Task: estimate the DFT (PBEsol) result for InGaAl3P5 (space group Imm2) (+2.4% biaxial strain in the (010) plane).
Answer: maximum first-shell In–neighbour separation r$_{max}$ 2.549 Å and strain along the (010) plane normal -1.405 %

Q: What does DFT (PBE) give for CoNiAl (space group Cm) (-1% isotropic strain within the (001) plane)?
A: The average volume per atom is 11.5 Å^3/atom.

Task: estimate the r2SCAN meta-GGA result for antiperovskite Ni$_3$GaN.
Answer: N(E) within ~0.2 eV of E$_F$ 0.319 states/eV per atom

Q: What does GW (G0W0@PBEsol) give for hexagonal BN?
A: The computed electronic band gap is 5.09 eV.
As measured, it has a band gap of 6.4 eV (hexagonal, approximate).